Simulation summary

| Formula | Symmetry | Case | Method | Result |
|---|---|---|---|---|
| (101̄) CeLaBr₄ surface | P2/m, monoclinic | terminated by a half-occupied layer of Br over a half-occupied layer of Ce, a half-occupied layer of Br and LaBr₂ | r2SCAN+rVV10 | outer atoms move out from slab middle (Br) 0.19 Å |
| rock-salt ScP | Fm-3m | (111) surface, ending in half a plane of Sc over P | r²SCAN | outer atoms move out from slab middle (Sc) -0.46 Å |
| (111) Tm₂O₃ surface | Ia3̄, cubic | terminated by 3 O over 3 O and 3 O | r²SCAN | outer atoms move out from slab middle (O) -0.07 Å |
| (100) SnNi₂P surface | Pnma, orthorhombic | terminated by Sn over Ni | r²SCAN | outer atoms move out from slab middle (Sn) -0.04 Å |
| (110) rock-salt NiO surface | - | terminated by NiO over NiO | r2SCAN+U | outer atoms move out from slab middle (Ni) -0.10 Å; outer atoms move out from slab middle (O) -0.08 Å |
| (112̄0) NASICON-type AgTi₂P₃O₁₂ surface | - | terminated by 4 O over P and 2 P | r²SCAN | outer atoms move out from slab middle (O) 0.05 Å |
| LaEr3S6 | P21/m | (001) surface, ending in S over ErS | r²SCAN | outer atoms move out from slab middle (S) 0.09 Å |
| RuN2 | Pnnm | (101) surface, ending in N over Ru | r²SCAN | outer atoms move out from slab middle (N) -0.12 Å |
| (100) In₄Pd₂Y₅ surface | Pbam, orthorhombic | terminated by Y over In | r²SCAN | outer atoms move out from slab middle (Y) -0.36 Å |
| SnGeTe2 | Pnma | (100) surface, ending in half a plane of Te over Ge, Sn, half a plane of Te, 2 Te, Sn, Ge, Ge, Sn, 2 Te and 2 Te | r2SCAN+rVV10 | outer atoms move out from slab middle (Te) -0.10 Å |
| (010) MgBa₂O₃ surface | C2/c, monoclinic | terminated by 2 Ba over 2 O | r²SCAN | outer atoms move out from slab middle (Ba) -0.12 Å |
| (110) Ti₃Pb₂O₈ surface | C2/m, monoclinic | terminated by O over O and Pb | r2SCAN+rVV10 | outer atoms move out from slab middle (O) -0.78 Å |